Simulation summary

Re3Ru5 in P-6m2 was studied in DFT-PBEsol, where its average volume per atom equals 13.8 Å3/atom. Pt5Li in P4/mmm was studied in DFT-HSE06, where its theoretical band gap equals 0.00 eV. LaAgCuZn3 in Amm2 was studied in PBEsol+D3(BJ), where its density of electronic states g(E) within roughly 0.4 eV on either side of the Fermi level equals 0.493 states/eV per atom. Within B3PW91, Li2SiN2 in I4/mmm (with the lattice vectors of Li2CN2) is found to have a theoretical minimum vertical band gap of 3.067 eV.